First-principles data

Compound; Space group; Case; Theory; Remark; Result
Ca7Tl3N2; Cmmm; r2SCAN structure, axes c < a < b; r2SCAN + spin-orbit coupling; -; Fermi velocity averaged over the Fermi surface 3.89 ×10⁵ m/s
HF* on F-precovered Ir(211), 14.6 F nm⁻²; -; slab area 1.09 × 10⁻¹⁴ cm² per cell; rev-vdW-DF2; "this method missed its lab check on clean surfaces; an adsorbed state may be short-lived; the layer has a lower arrangement that the search missed"; "adsorption energy, with more negative values meaning stronger binding -0.22 eV; coverage-induced change in adsorption energy from the clean surface (positive if weaker) 0.05 eV"
a-In2O3; -; "O atom (bonded to 4 In; 2.53 Å from the defect) at interstitial H (charge -1; as a hydroxyl; nearest metals In at 2.5 Å, In at 2.5 Å, In at 2.6 Å, In at 2.8 Å and In at 2.8 Å)"; DFT-r2SCAN; "not checked against measurements; a learned potential made the glass; it may ionize in a larger cell; metals trap two of the electrons, and in HSE06 such forms are almost never as stable as charge +1; includes a lasting rearrangement of the glass; without the cell's charged background, about 0.2 eV higher per unit of positive charge; with the core hole its sign may differ"; "initial-state O 1s core-level shift (CLS) from the mean O binding energy in the defect-free film 0.05 eV; initial-state O 1s core-level shift (CLS) from the same atom's binding energy in the pristine structure -0.44 eV"
In-Zn-O in the amorphous phase (In:Zn at. ratio 1:5); -; "O atom (bonded to 1 In and 3 Zn; 2.71 Å from the defect) at interstitial H (charge -1; as H on metal; nearest metals Zn at 1.7 Å, Zn at 1.9 Å, In at 2.5 Å, Zn at 2.6 Å and Zn at 2.7 Å)"; LAK on r2SCAN geometries; "such values missed their lab check; a learned potential made the glass; usually not the lowest form at this charge"; NQCC C_Q for ¹⁷O -2.10 MHz
SF6/α-quartz SiO2(0001), geminal silanol density 9.7 nm⁻²; -; associative (non-dissociative) adsorption at 0.70 nm⁻²; r2SCAN+rVV10; -; "total Bader charge summed over the adsorbate atoms, net of nuclear charge -0.02 e; vacuum level shift ΔE_vac due to adsorption -0.07 eV"
a-InGaZnO (In:Ga:Zn = 2:1:2); -; "O atom (neighbours Ga at 1.84 Å (which has 3 O), In at 2.12 Å (4 O), In at 2.23 Å (6 O); 3.05 Å from the defect) at an O vacancy (charge +1; the missing O was bonded to 2 In, 1 Ga and 1 Zn; nearest metals Ga at 1.8 Å, Zn at 1.9 Å, In at 2.7 Å, In at 2.7 Å and Zn at 3.3 Å)"; HSE06 on r2SCAN geometries; "a learned potential made the glass; this form is never the stable one in HSE06"; "s-projected atomic spin population (PAW sphere) 0.005 electrons; p-orbital spin population in the atom's PAW sphere 0.054 electrons"
substitutional Ir at the Al site of the Σ5 (310)[001] symmetric tilt grain boundary in CsCl-type IrAl; -; interface area per antisite atom A = 0.85 nm²; DFT-r2SCAN; not checked against measurements; energy change on moving the solute from a substitutional site in bulk IrAl to the most stable segregation site -1.76 eV
the gas-phase reaction Nb(CH3O)5 → Nb(CH3O)3(HCHO) + CH3OH; -; -; r2SCAN-D4//PBE0-D3(BJ); "the same calculation in ωB97M-V missed its lab check on main-group barriers; the saddle lies below the separated products"; single-step activation enthalpy at 298 K 163.7 kJ/mol
zinc-blende Si0.5Ge0.5; -; C interstitial defect (C_i), ordered alloy, total magnetic moment 1 μB for q = +1 and 0 μB for q = 0; HISS; this method missed its lab check; "(0/+) thermodynamic transition level above the valence band edge 0.45 eV; (0/+) thermodynamic transition level below the conduction band edge 0.90 eV"
clean RuAl(110); -; O atom (bonded to H and C) of intact adsorbed hexafluoroacetylacetone (enol), surface coverage 1.00 nm⁻²; r2SCAN ΔSCF on r2SCAN+rVV10 geometries; not checked against measurements; "core-level O 1s binding-energy shift (relative to O bonded to H and C in gaseous Hhfac, after adding the adsorbate-free surface's work function) -2.94 eV; initial-state part of the O 1s shift (relative to O bonded to H and C in gaseous Hhfac, after adding the adsorbate-free surface's work function) -0.87 eV; final-state (screening) part of the O 1s shift (relative to O bonded to H and C in gaseous Hhfac, after adding the adsorbate-free surface's work function) -2.07 eV"
reaction AlCpI* → AlI* + (Cp)* on Al/Ni-terminated NiAl(110); -; -; r2SCAN+rVV10//rev-vdW-DF2; this method puts whole depositions too far uphill; reaction energy with each species adsorbed separately 0.00 eV
a single Ni adatom on Si(111), with one H on each top Si atom; -; -; r2SCAN+rVV10; "this method missed its lab check on metal adatoms; the adatom is metastable, as it's lower once it enters or rearranges the surface; it lies within the top layers, so is no ordinary adatom"; adsorption energy referenced to the isolated gas-phase atom (negative if bound) -3.969 eV
intralayer O interstitial in free-standing monolayer BiOCl; -; -; DFT-HSE06; "the same atoms are lower as another defect; not checked against measurements"; binding energy of the free neutral atom to the sheet (positive if bound) 0.45 eV
splitting of CCCHCO* into co-products CHCO* and C2* on the (110) face of molybdenum; -; -; r2SCAN+rVV10//rev-vdW-DF2; not checked against measurements; reaction energy with each species adsorbed separately -0.71 eV
Ce-doped t-HfO2 (P42/nmc) at 12.5% of cation sites, with dopants filling successive neighbouring cation planes perpendicular to the polar-phase c axis; -; variable-cell relaxation to zero stress, Hf28Ce4O64 supercell; DFT (LDA); "the same calculation in r2SCAN+rVV10 missed its lab check; the tetragonal cell is distorted, and is tetragonal only on average"; energy relative to the polar orthorhombic Pca2_1 phase 23.3 meV per formula unit
I transfer to the surface, SiIOC(CH3)(CHC(CH3)(O))* → SiOC(CH3)(CHC(CH3)(O))* + I*, on Si-terminated NiSi2(111); -; -; r2SCAN+rVV10//rev-vdW-DF2; "the same calculation in rev-vdW-DF2 missed its lab check; close to its periodic image, so may depend on the cell's size"; reaction barrier measured from the adsorbed reactant 0.32 eV
a-InGaZnO4; -; O atom (bonded to 4 Zn at 1.94 to 2.11 Å), pristine, quenched model 2; r2SCAN with semicore states; "such values missed their lab check; a learned potential made the glass"; NQCC C_Q for ¹⁷O 1.67 MHz
gaseous Ni(acac)⁻; -; triplet, anion of: (acetylacetonato)nickel; ωB97X-D3(BJ); -; "q_Hirshfeld(Ni) -0.46 e; Hirshfeld partial charge on the acetylacetonate (acac) group -0.54 e; Hirshfeld atomic spin population of nickel 1.88; Hirshfeld spin population on the acetylacetonato ligand 0.11"
gas-phase reaction GeH4 + CH3OH → GeH3OCH3 + H2; -; -; r2SCAN-D4//ωB97X-D3(BJ); the same calculation in ωB97M-V missed its lab check on activation energies; enthalpy of the singlet transition state relative to the separated reactants at 298 K 158.0 kJ/mol
a free-standing (111) film of 8 cation layers cut from monoclinic (P21/c) HfO2; -; in-plane lattice relaxed, with areas as cut, bare; one-shot HSE06 on r2SCAN+rVV10 orbitals and geometries; "not checked against measurements; the k-mesh can miss a band edge"; bulk-referenced electron affinity (average of the two surfaces) 2.36 eV
WC; P-6m2, No. 187; freestanding 4.12 nm (0001) film, 29 atomic layers, W-terminated on both sides, T = 300 K, transport along [1-100]; PBEsol + non-self-consistent spin-orbit coupling on rescaled r2SCAN geometries; not checked against measurements; "ballistic conductance per unit width for a Fermi level shift of -0.2 eV 20.6 G₀/nm; ballistic conductance per unit width for a Fermi level shift of -0.1 eV 19.0 G₀/nm; ballistic conductance per unit width for a Fermi level shift of +0.1 eV 15.3 G₀/nm; ballistic conductance per unit width for a Fermi level shift of +0.2 eV 13.6 G₀/nm"
second intermediate in the aqueous cleavage of the Ge-Ge bond of Ge(GeH3)(SiH3)(OH)-GeH3 (a cluster model of SiGe) by OH⁻; -; "3 further explicit waters, etchant at 1 mol/L, associative path; at this point: with the bond broken and a new group on the center"; ωB97M-V/SMD//B3LYP-D4; -; "IAO net charge q(Ge) of the central atom 0.85 e; q_IAO(leaving Ge) -0.39 e"
amorphous SiBCN (hydrogen content 8 at.%, cell composition Si28B24N54C8H10); -; one He atom, most favorable site in one cell, center to nearest glass atom 3 Å before insertion, shortest contact after insertion 3.01 Å for He–H; r2SCAN+rVV10; "not checked against measurements; the glass is a bond-switching model"; "E(host + dissolved gas) − E(host) − E(free gas) -0.05 eV; ΔZPE of dissolution 0.02 eV"
gas-phase reaction SiFCl3 → SiFCl2 + Cl; -; -; CCSD(T)//PBE0-D3(BJ); -; bond dissociation energy at 298 K (as an enthalpy) 465.7 kJ/mol
gas-phase IrO2I fragmenting into IrO2 and atomic iodine; -; -; B2GP-PLYP-D3(BJ)//ωB97X-D3(BJ); not checked against measurements; dissociation energy at 0 K 2.75 eV
Ru(0001) surface with a 1/4 ML p(2×2) oxygen adlayer in hcp hollow sites; -; C atom (bonded to H, 2 C and Ru, and to Ru of the surface) of intact adsorbed (benzene)(1,3-cyclohexadiene)ruthenium, surface coverage 0.99 nm⁻²; RPBE ΔSCF on r2SCAN+rVV10 geometries; its lab check passed, but had no case like this; binding energy Eb of the carbon 1s level with respect to the Fermi energy after calibration to one experimental line 284.38 eV
gaseous ZrF4(py); -; name: tetrafluoro(pyridine)zirconium; ωB97X-D3(BJ); -; "q_Hirshfeld(Zr) 0.88 e; Hirshfeld charge q(F) per atom -0.29 e; Hirshfeld charge on the pyridine ligand 0.27 e"
C; Fd-3m, No. 227; Al–As complex (Al_C–As_C), lowest-energy structure taken separately for each charge; DFT-HSE06; the pair may not be bound; "relaxation volume in charge state +1 with the Fermi level at the valence band maximum 18.5 Å3; relaxation volume (charge state +1, electron reservoir at the CBM) 19.4 Å3; gradient of formation energy against tensile biaxial strain, (001) plane, charge +1, p-type limit (EF at VBM) -957 meV/%; strain derivative of the defect formation energy for uniaxial stress along [110] (tensile strain positive), charge state +1, EF at the VBM, minimum over defect orientations -593 meV/%; maximum strain derivative of the defect formation energy over orientations, uniaxial tension along [110], charge state +1, Fermi level at the VBM -355 meV/%"
surface reaction N(CH3)2* → CH3NCH2* + H* on the Si-terminated PtSi(011) surface (axes b < a < c); -; -; harmonic transition-state theory on optB88-vdW//rev-vdW-DF2; the same calculation in rev-vdW-DF2 missed its lab check on barriers; "log₁₀ of the forward rate constant kf (s⁻¹) at 200 °C 4.8; log₁₀ of the forward rate constant kf (s⁻¹) at 300 °C 6.0; log₁₀ of the forward rate constant kf (s⁻¹) at 400 °C 6.9; log10 of the reverse rate constant in s⁻¹ at 300 °C, per site at unit coverages 6.5"
gas-phase reaction Pb(OEt)4 → Pb(OH)(OEt)3 + C2H4; -; -; ωB97M(2)//PBE0-D3(BJ); not checked against measurements; ΔrH(298 K) 61.1 kJ/mol
Al2O3 on (0001) Al0.25Ga0.75N; -; "O atom (bonded to 2 Al at 1.78 to 1.96 Å and 1 Ga at 1.94 Å; 1.1 Å into the amorphous Al2O3 from the interface at the Ga face (0001) of Al0.25Ga0.75N) in a stack"; HSE06 ΔSCF; "atoms' shifts narrowly missed their lab check; one small model of the interface; the glass has partly ordered"; O 1s core-level shift with respect to the mean binding energy in the a-Al2O3 interior 0.04 eV
gas-phase formation of Zn(C2H5)(SiH3) and SiH3CH2CH3 from Zn(C2H5)2 and Si2H6 by silylation; -; -; ωB97M-V//ωB97X-D3(BJ); not checked against measurements; "reaction enthalpy ΔHr (298 K) -47.7 kJ/mol; Gibbs free energy of reaction at 100 °C and 1 bar -52.7 kJ/mol; Gibbs free energy of reaction at 200 °C and 1 bar -53.9 kJ/mol; Gibbs free energy of reaction at 300 °C and 1 bar -55.1 kJ/mol; Gibbs free energy of reaction at 400 °C and 1 bar -56.3 kJ/mol"